PBEsol run on body-centered cubic Ni (remark: doubtful: the cell is unstable against strain in DFT) finished: C11 = 166.6 GPa, C12 = 249.4 GPa, C44 = 175.6 GPa
SevenNet-0 (machine-learned potential) run on NbCu (No. 187) finished: C11 = 120.0 GPa, C12 = 156.8 GPa, C13 = 114.9 GPa, C33 = 317.4 GPa, C44 = 32.05 GPa
PET-MAD-S 1.6 (machine-learned potential) run on Na2VNO6 (No. 155) finished: C11 = 57.96 GPa, C12 = 27.23 GPa, C13 = 13.57 GPa, C33 = 33.57 GPa, C44 = 2.16 GPa
MACE-MPA-0 (machine-learned potential) run on LaAlO3 (P3m1) (remark: doubtful: the cell is unstable against strain in DFT) finished: C11 = 146.2 GPa, C12 = 106.6 GPa, C13 = 28.78 GPa, C33 = 24.31 GPa, C44 = 31.84 GPa
MACE-MPA-0 (machine-learned potential) run on BaHfN2 (R3m) finished: C11 = 138.3 GPa, C12 = 72.09 GPa, C13 = 35.51 GPa, C33 = 128.1 GPa, C44 = -5.49 GPa
PET-OMat-S+D3(BJ) (machine-learned potential) run on Ag2S (No. 225) finished: C11 = 94.63 GPa, C12 = 96.86 GPa, C44 = 1.89 GPa
PET-OMAD-S (machine-learned potential) run on Cu3Ag3Sn2 (No. 99) finished: C11 = 103.9 GPa, C12 = 104.0 GPa, C13 = 91.19 GPa, C33 = 117.0 GPa, C44 = 33.84 GPa
PET-MAD-S 1.6 (machine-learned potential) run on MoAlN (No. 129) finished: C11 = 376.6 GPa, C12 = 152.1 GPa, C13 = 118.3 GPa, C33 = 296.2 GPa, C44 = -88.54 GPa
rev-vdW-DF2 run on SnCdO2 (P4mm) (remark: doubtful: the cell is unstable against strain in DFT) finished: C11 = 44.17 GPa, C12 = 51.13 GPa, C13 = 13.13 GPa, C33 = 16.41 GPa, C44 = -7.75 GPa
SevenNet-l3i5 (machine-learned potential) run on W2Ni (No. 225) finished: C11 = 203.2 GPa, C12 = 240.5 GPa, C44 = 11.95 GPa
MACE-MPA-0 (machine-learned potential) run on HfTiS4 (No. 115) finished: C11 = 119.1 GPa, C12 = 118.5 GPa, C13 = 56.91 GPa, C33 = 112.2 GPa, C44 = -192.3 GPa
PET-OMAD-S (machine-learned potential) run on NbWCO (No. 156) finished: C11 = 240.3 GPa, C12 = 177.6 GPa, C13 = 226.7 GPa, C33 = 472.0 GPa, C44 = 18.48 GPa
MACE-MPA-0 (machine-learned potential) run on AgVS3 (No. 161) finished: C11 = 105.5 GPa, C12 = 59.94 GPa, C13 = 40.77 GPa, C33 = 63.64 GPa, C44 = -0.77 GPa
PET-OMat-S (machine-learned potential) run on Ga2PCl (R-3m) finished: C11 = 70.94 GPa, C12 = 36.82 GPa, C13 = 36.01 GPa, C33 = 71.44 GPa, C44 = -5.31 GPa
PET-OMAD-S (machine-learned potential) run on InAg4Cd2Sn (No. 166) finished: C11 = 100.6 GPa, C12 = 71.20 GPa, C13 = 61.41 GPa, C33 = 107.5 GPa, C44 = 4.13 GPa
SevenNet-l3i5 (machine-learned potential) run on LaAlSe3 (No. 194) finished: C11 = 55.41 GPa, C12 = 56.42 GPa, C13 = 53.76 GPa, C33 = 72.29 GPa, C44 = 33.48 GPa